Calculated properties

[GGA-PBEsol] In3AsSb2 (I-4m2) (remark: without LO-TO splitting): top zone-centre optical mode = 194 cm⁻¹